Computed values

Compound, Method, "Φ_m,eff [eV]"
"TiC/HfO2/SiO2 structure (t_HfO2 = 1.8 nm, t_SiO2 = 0.7 nm) whose cap, oxygen and contact planes respectively contain 1 Al, 2 N and 4 Al", PBEsol interface lineup with HSE06 oxide band edges, 4.52